Calculated properties

| compound | case | theory | remark | quadrupole coupling C_Q of ⁶⁷Zn [MHz] | field-gradient asymmetry η |
|---|---|---|---|---|---|
| amorphous InGaZnO4 (cooled at 270 K/ps) | Zn atom (bonded to 4 O; 3.82 Å from the defect) at an O vacancy (charge +2; the missing O was bonded to 2 In and 1 Ga; nearest metals Ga at 1.9 Å, In at 2.4 Å, In at 2.6 Å, Ga at 3.5 Å and Ga at 3.5 Å) | r2SCAN | such values missed their lab check; a learned potential made the glass | -21.3 | 0.64 |